{"compound": "CdTcO3 (cadmium technetium oxide)", "space_group": "No. 62", "method": "r2SCAN meta-GGA", "weak ferromagnetic magnetization μ_0M [mT]": 10.8}
{"compound": "BaGe2As2", "space_group": "No. 105", "method": "HSE06 hybrid DFT", "calculated smallest direct gap [eV]": 0.93}